First-principles data

Compound	Symmetry	System	Method	Result
Cd5S4Se	R3m	-	r²SCAN	calculated direct band gap 1.173 eV
Be2Sn2P3Sb	C2	lattice parameters set to Be2Sn2P3As values	PET-OMAD-S (machine-learned potential)	incompressibility 86 GPa
Sc3MoN4	P2/c	-	PBEsol+DMFT	largest lasting magnetic moment of any d shell in the paramagnetic regime 0.238 μB; largest instantaneous d-electron local moment 1.732 μB; quasi-particle mass in units of the bare band mass 1.270
Pd4AuIn	C2/m	-	RPA@r2SCAN	heat of formation -0.37 eV atom⁻¹